First-principles data

At the DFT-HSE06 level, La2Te2HF in P-6m2, #187 (remark: doubtful: two programs disagree under PBEsol) shows a hole effective mass (harmonic mean over directions) of 0.579 mₑ. According to Stillinger-Weber (force field), Hg6STe5 in P3m1 has a volume of 32 A^3/atom. At the PET-MAD-S 1.6 (machine-learned potential) level, TaSi3C2Ge2 in P-4m2 shows a frequency of the lowest Γ-point optical mode (negative values denote imaginary frequencies) of 53.46 cm^-1. According to LDA (VWN), InPt2 in P6_3/mmc, #194 (-2% biaxial strain in the (0001) plane) has a DOS within ~0.2 eV of EF of 0.270 states/eV per atom. At the DFT-PBEsol level, Sc4Cu2AsPSe4 in C222, #21 shows a calculated Eg^dir of 0.481 eV. At the DFT-HSE06 level, Y2Mg in I4/mmm, #139 (+0.75% biaxial strain in the (100) plane) shows a volume of 30 A^3/atom. At the DFT-HSE06 level, Heusler FeCo2Ge shows a calculated Eg of 0.0 eV. According to DFT-r2SCAN, Mg3Cd2Zn3S8 in Cm (at 12 GPa) has a me* of 0.25 mₑ. At the DFT (LDA) level, Mg2SrBaSi2 in P4mm, #99 (-1.2% uniaxial strain along [100]) shows a DOS within ~0.2 eV of EF of 0.104 states/eV per atom, an energy difference ΔE with respect to the unstrained lattice of 0.955 meV atom⁻¹ and a uniaxial stress σ (positive in tension) of -0.996 GPa. According to DFT-HSE06, Cu3SbSe4 in Pc, #7 (remark: doubtful: it includes the strain energy of another functional's geometry) has an energy relative to the I-42m ordering of 117.1 meV atom⁻¹. According to r2SCAN+D3(BJ), C26H10N4Se4 in P-1 (remark: doubtful) has a hole effective mass (harmonic mean over directions) of 1.889 mₑ. According to r2SCAN-L, Pb3Si13 in R3m, #160 (remark: doubtful: it includes the strain energy of another functional's geometry) has a formation energy per atom of 0.3 eV atom⁻¹.